First-principles data

Cu4Zr3Ge2 in P-62m / DFT-r2SCAN / nearest neighbours (Cu–Ge) 2.50 Å / nearest neighbours (Cu–Cu) 2.52 Å / nearest neighbours (Zr–Cu) 2.61 Å